DFT results

Task: estimate the r²SCAN molecular dynamics result for the recoil ejection of HfF from the surface of fluorinated monoclinic HfO2(-111), with 18.3 F per nm² (kick along the outward normal to the group HfF as a whole, which has 3 Hf-O and 4 Hf-F bonds to the surface and whose Hf lies 1.78 Å below the highest atom, 1.31 nm² cell at 0 K, one trajectory after a recoil of 13.84 eV).
Answer: ΔPE at 139.85 fs 8.25 eV, ΔPE at 166.85 fs 8.60 eV, ΔPE at 196.85 fs 8.49 eV and ΔPE at 229.85 fs 8.82 eV